DFT results

Task: estimate the r²SCAN+rVV10 result for antipolar orthorhombic (Pbca) HfO2 where Ca occupies 3.12% of the cation sites and the O sublattice has 1.56% compensating and 3.12% uncompensated vacancies (stress-free, one quasi-random Hf31CaO61 cell).
Answer: average AIM (Bader) charge of Ca 1.57 e, average AIM (Bader) charge of Hf 2.64 e and average AIM (Bader) charge of O -1.37 e